Calculated properties

We ran DFT (r2SCAN) on FeNb5O14 (C2/m, monoclinic) and found that its calculated band gap is 1.87 eV.
We ran DFT (r2SCAN) on Mo5N6 (P63/mcm) (no spin) and found that its calculated band gap is 0.00 eV.